HSEsol run on Ba3CuIn (C2/m), (010) surface, 8.6 Å film finished: density of electronic states g(E) within roughly 0.2 eV on either side of the Fermi level = 0.853 states/eV per atom
MS-B86bl run on trigonal NbW4Mo(11-20) (P3m1), 4.5 Å film finished: density of electronic states g(E) within roughly 0.2 eV on either side of the Fermi level = 1.141 states/eV per atom
r²SCAN run on monoclinic Sc2Te(100) (C2/m), 22.5 Å film finished: density of electronic states g(E) within roughly 0.2 eV on either side of the Fermi level = 0.892 states/eV per atom
PBEsol run on Mg3Ir2Ag, (110) slab, about 11 Å thick (on the ordered crystal's own axes), with Cu for the outermost Ag finished: density of electronic states g(E) within roughly 0.2 eV on either side of the Fermi level = 0.472 states/eV per atom
PBEsol run on hexagonal Ti4AlSiN2 (P-6m2) finished: density of electronic states g(E) within roughly 0.2 eV on either side of the Fermi level = 0.450 states/eV per atom, arithmetic mean of the Voigt and Reuss shear moduli = 122.5 GPa, E_Hill = 299.1 GPa, second-order elastic constant C11 = 316.2 GPa, second-order elastic constant C12 = 91.31 GPa, second-order elastic constant C13 = 116.2 GPa
PBEsol run on tetragonal HfNbPd (P4/nmm) finished: density of electronic states g(E) within roughly 0.2 eV on either side of the Fermi level = 0.716 states/eV per atom, arithmetic mean of the Voigt and Reuss shear moduli = 56.41 GPa, E_Hill = 151.6 GPa, second-order elastic constant C11 = 222.5 GPa, second-order elastic constant C12 = 124.2 GPa, second-order elastic constant C13 = 125.0 GPa
r²SCAN run on D022 MoNi3(100), 5.3 Å film finished: density of electronic states g(E) within roughly 0.2 eV on either side of the Fermi level = 1.084 states/eV per atom
r²SCAN run on Pd2CuIn (I4/mmm), (100) surface, 6.1 Å film finished: density of electronic states g(E) within roughly 0.2 eV on either side of the Fermi level = 0.341 states/eV per atom
PBEsol run on tetragonal In4SbSe3(100) (I4/mmm), 8.8 Å film finished: density of electronic states g(E) within roughly 0.2 eV on either side of the Fermi level = 0.343 states/eV per atom
HSE12s run on orthorhombic Fe3Co2Pt4Ni (Pmm2) finished: density of electronic states g(E) within roughly 0.2 eV on either side of the Fermi level = 0.297 states/eV per atom, DOS spin polarization near E_F = -34.61 %, maximum site-projected spin moment = 3.736 Bohr magnetons
r²SCAN run on orthorhombic V5Ge(100) (Cmmm), 10.3 Å film finished: density of electronic states g(E) within roughly 0.2 eV on either side of the Fermi level = 0.992 states/eV per atom
rMS-RPBEl run on RaN2 (C2/c) finished: density of electronic states g(E) within roughly 0.2 eV on either side of the Fermi level = 0.578 states/eV per atom
HSE06 run on orthorhombic LaYIrGa(010) (Amm2), 8.3 Å film finished: density of electronic states g(E) within roughly 0.2 eV on either side of the Fermi level = 0.622 states/eV per atom
PBEsol run on tetragonal WZnAl2(100) (I-4m2), 9.2 Å film finished: density of electronic states g(E) within roughly 0.2 eV on either side of the Fermi level = 0.555 states/eV per atom
PBEsol run on orthorhombic SrPd2Bi(010) (Pna21), 9.7 Å film finished: density of electronic states g(E) within roughly 0.2 eV on either side of the Fermi level = 0.544 states/eV per atom
r²SCAN run on TiGa2, (001) film, about 12 Å thick, with In for the outermost Ga finished: density of electronic states g(E) within roughly 0.2 eV on either side of the Fermi level = 0.417 states/eV per atom
HSE06 run on Zr4AuIn3 (P4/mmm), (110) surface, 8.8 Å film finished: density of electronic states g(E) within roughly 0.2 eV on either side of the Fermi level = 0.802 states/eV per atom
HSEsol run on tetragonal MnIr4(001) (I4/m), 5.7 Å film (remark: not the ground state) finished: density of electronic states g(E) within roughly 0.2 eV on either side of the Fermi level = 0.696 states/eV per atom, DOS spin polarization near E_F = 10.09 %, maximum site-projected spin moment = 4.431 Bohr magnetons
r2SCAN+SOC run on Sc4PtIn3 (P4/mmm) finished: density of electronic states g(E) within roughly 0.2 eV on either side of the Fermi level = 0.722 states/eV per atom
r²SCAN run on Mg2ScPd2 (P-3m1) finished: density of electronic states g(E) within roughly 0.2 eV on either side of the Fermi level = 0.528 states/eV per atom
HSE06 run on orthorhombic Sr2Au2Bi(110) (Cmmm), 9.0 Å film finished: density of electronic states g(E) within roughly 0.2 eV on either side of the Fermi level = 0.280 states/eV per atom
r2SCAN+rVV10 run on rhombohedral Sc2Ag2C (R-3m) finished: density of electronic states g(E) within roughly 0.2 eV on either side of the Fermi level = 0.395 states/eV per atom
SCAN+rVV10 run on tetragonal Hf3ZrPd2 (P4mm) finished: density of electronic states g(E) within roughly 0.2 eV on either side of the Fermi level = 0.623 states/eV per atom
AM05 run on MgNiO3 (Pnma), (100) surface, 7.7 Å film finished: density of electronic states g(E) within roughly 0.2 eV on either side of the Fermi level = 0.555 states/eV per atom
HSE06 run on orthorhombic Pd2PtSn2(100) (Cmc21), 8.6 Å film finished: density of electronic states g(E) within roughly 0.2 eV on either side of the Fermi level = 0.390 states/eV per atom
HSE03 run on tetragonal SrRhZn(100) (P4/nmm), 4.5 Å film (remark: doubtful) finished: density of electronic states g(E) within roughly 0.2 eV on either side of the Fermi level = 0.467 states/eV per atom
PBEsol run on cubic MgRhNiIn(110) (F-43m), 4.4 Å film finished: density of electronic states g(E) within roughly 0.2 eV on either side of the Fermi level = 0.620 states/eV per atom
rev-vdW-DF2 run on hexagonal platinum ditelluride (PtTe2) (P63mc), isolated sheet, 2 layers finished: density of electronic states g(E) within roughly 0.2 eV on either side of the Fermi level = 0.326 states/eV per atom
r²SCAN run on tetragonal Pd4CuAl3(110) (P4/mmm), 6.4 Å film finished: density of electronic states g(E) within roughly 0.2 eV on either side of the Fermi level = 0.366 states/eV per atom
r²SCAN run on hexagonal La3RhAl3Ge2(10-10) (P-62m), 12.5 Å film finished: density of electronic states g(E) within roughly 0.2 eV on either side of the Fermi level = 0.486 states/eV per atom
vdW-DF2 run on CoPt2Cu, (110) slab, about 8 Å thick, with Ir for the outermost Co finished: density of electronic states g(E) within roughly 0.2 eV on either side of the Fermi level = 1.160 states/eV per atom, DOS spin polarization near E_F = -28.51 %, maximum site-projected spin moment = 1.861 Bohr magnetons
r²SCAN run on RhAuIn4, (101) slab, about 7 Å thick ({111} on the underlying cubic axes), with Ga for the outermost In (remark: doubtful) finished: density of electronic states g(E) within roughly 0.2 eV on either side of the Fermi level = 0.596 states/eV per atom